DFT results

With transition-state theory with Eckart tunneling on PW6B95-D3(BJ)//ωB97X-D3(BJ), we obtain for the gas-phase protolysis SiH(N(CH3)2)3 + CH3SH → SiH(N(CH3)2)2(SCH3) + HN(CH3)2 (remark: the same calculation in ωB97M-V missed its lab check on rates; part of the path wasn't followed, so the barrier may be higher) a log₁₀[k_∞(100 °C)/(cm³ molec⁻¹ s⁻¹)] of -25.3, a log₁₀[k_∞(200 °C)/(cm³ molec⁻¹ s⁻¹)] of -23.2, a log₁₀[k_∞(300 °C)/(cm³ molec⁻¹ s⁻¹)] of -21.8 and a log₁₀[k_∞(400 °C)/(cm³ molec⁻¹ s⁻¹)] of -20.8.

Calculations on the gas-phase silylation SiH3N(CH3)2 + Si2Cl6 → SiH3SiCl3 + SiCl3N(CH3)2 with transition-state theory with Eckart tunneling on PBE0-D3(BJ)//ωB97X-D3(BJ) (remark: not checked against measurements) yield a log₁₀[k_∞(100 °C)/(cm³ molec⁻¹ s⁻¹)] of -32.6, a log₁₀[k_∞(200 °C)/(cm³ molec⁻¹ s⁻¹)] of -29.2, a log₁₀[k_∞(300 °C)/(cm³ molec⁻¹ s⁻¹)] of -26.9 and a log₁₀[k_∞(400 °C)/(cm³ molec⁻¹ s⁻¹)] of -25.3.

With transition-state theory with Eckart tunneling on PBE0-D3(BJ)//ωB97X-D3(BJ), we obtain for the gas-phase ligand exchange PtH2(MeCp)(CH3) + BH3 → PtH3(MeCp) + BH2CH3 (remark: not checked against measurements) a log₁₀[k_∞(100 °C)/(cm³ molec⁻¹ s⁻¹)] of -20.7, a log₁₀[k_∞(200 °C)/(cm³ molec⁻¹ s⁻¹)] of -19.1, a log₁₀[k_∞(300 °C)/(cm³ molec⁻¹ s⁻¹)] of -18.1 and a log₁₀[k_∞(400 °C)/(cm³ molec⁻¹ s⁻¹)] of -17.3.

With transition-state theory with Eckart tunneling on PW6B95-D3(BJ)//ωB97X-D3(BJ), we obtain for the gas-phase protolysis MgCp2 + HI → MgCpI + CpH (remark: the same calculation in ωB97M-V missed its lab check on rates) a log₁₀[k_∞(100 °C)/(cm³ molec⁻¹ s⁻¹)] of -16.8, a log₁₀[k_∞(200 °C)/(cm³ molec⁻¹ s⁻¹)] of -15.9, a log₁₀[k_∞(300 °C)/(cm³ molec⁻¹ s⁻¹)] of -15.3 and a log₁₀[k_∞(400 °C)/(cm³ molec⁻¹ s⁻¹)] of -14.9.

Calculations on the gas-phase abstraction Rh(MeCp)(chd) + Br → Rh(cyclo[CH2CHCHCHCHCH])(MeCp) + HBr (chd: 1,3-cyclohexadiene) with transition-state theory with Eckart tunneling on r2SCAN-D4//ωB97X-D3(BJ) (remark: not checked against measurements; overstated, as the saddle lies below the reactants) yield a log₁₀[k_∞(100 °C)/(cm³ molec⁻¹ s⁻¹)] of -9.5, a log₁₀[k_∞(200 °C)/(cm³ molec⁻¹ s⁻¹)] of -9.5, a log₁₀[k_∞(300 °C)/(cm³ molec⁻¹ s⁻¹)] of -9.5 and a log₁₀[k_∞(400 °C)/(cm³ molec⁻¹ s⁻¹)] of -9.4.

Calculations on the protonolysis reaction Ta(OH)I₄(g) + H₂O(g) → Ta(OH)₂I₃(g) + HI(g) with transition-state theory with Eckart tunneling on r2SCAN-D4//ωB97X-D3(BJ) (remark: the same calculation in ωB97M-V missed its lab check on rates) yield a log₁₀[k_∞(100 °C)/(cm³ molec⁻¹ s⁻¹)] of -13.5, a log₁₀[k_∞(200 °C)/(cm³ molec⁻¹ s⁻¹)] of -13.6, a log₁₀[k_∞(300 °C)/(cm³ molec⁻¹ s⁻¹)] of -13.6 and a log₁₀[k_∞(400 °C)/(cm³ molec⁻¹ s⁻¹)] of -13.6.

Calculations on the protonolysis reaction SiHCl₂CH₃(g) + HCl(g) → SiHCl₃(g) + CH₄(g) with transition-state theory with Eckart tunneling on PW6B95-D3(BJ)//ωB97X-D3(BJ) (remark: the same calculation in ωB97M-V missed its lab check on rates) yield a log₁₀[k_∞(100 °C)/(cm³ molec⁻¹ s⁻¹)] of -38.6, a log₁₀[k_∞(200 °C)/(cm³ molec⁻¹ s⁻¹)] of -33.2, a log₁₀[k_∞(300 °C)/(cm³ molec⁻¹ s⁻¹)] of -29.7 and a log₁₀[k_∞(400 °C)/(cm³ molec⁻¹ s⁻¹)] of -27.3.

With transition-state theory with Eckart tunneling on r2SCAN-D4//ωB97X-D3(BJ), we obtain for the ligand redistribution SnCl₂(g) + SiH(CH₃)₃(g) → SnHCl(g) + SiCl(CH₃)₃(g) (remark: not checked against measurements) a log₁₀[k_∞(100 °C)/(cm³ molec⁻¹ s⁻¹)] of -22.6, a log₁₀[k_∞(200 °C)/(cm³ molec⁻¹ s⁻¹)] of -21.0, a log₁₀[k_∞(300 °C)/(cm³ molec⁻¹ s⁻¹)] of -19.9 and a log₁₀[k_∞(400 °C)/(cm³ molec⁻¹ s⁻¹)] of -19.1.